First-principles data

1. W<sub>2</sub>Mn<sub>3</sub>Cl<sub>12</sub> (P31m, trigonal): r²SCAN+U+rVV10 calculated E<sub>g</sub>^dir 3.28 eV
2. CoNiLiF<sub>6</sub> (P4<sub>2</sub>nm, tetragonal): r²SCAN+U calculated E<sub>g</sub>^dir 1.99 eV